DFT results

## (001)-oriented polar orthorhombic Hf₀.₅Zr₀.₅O₂ (space group Pca2_1) between short-circuited (110)-oriented molybdenum electrodes, 8 cation planes thick, ordered alloy, bcc Mo strained to fit the film, abrupt single-domain model, polarization counted from cubic fluorite, polarized from bottom to top, with one O vacancy between cation planes 3 and 4 from the bottom, on a site that is threefold in the bulk, one per 79 Å², neutral cell, planes counted from the interface that the polarization points away from
r²SCAN+rVV10 results
remark: not checked against measurements; the defect is spread over several sites
change in band position relative to the Fermi level in cation plane 1 on introducing the defect: -0.23 eV
change in band position relative to the Fermi level in cation plane 2 on introducing the defect: -0.49 eV
change in band position relative to the Fermi level in cation plane 3 on introducing the defect: -0.53 eV
change in band position relative to the Fermi level in cation plane 4 on introducing the defect: -0.47 eV
change in band position relative to the Fermi level in cation plane 5 on introducing the defect: -0.31 eV
change in band position relative to the Fermi level in cation plane 6 on introducing the defect: -0.15 eV